We ran PBEsol on ZrNbN2 in P4/mmm and found that its lattice parameter a is 3.155 angstrom, its c-axis lattice parameter is 4.472 angstrom, its theoretical density is 7.915 g cm⁻³ and its average nearest-neighbour interatomic distance is 2.231 angstrom.

We ran PET-OMAD-S+D3(BJ) (machine-learned potential) on AlB2As3 in P-3m1 (at 1.5 GPa) and found that its mean atomic volume is 15.2 A^3/atom.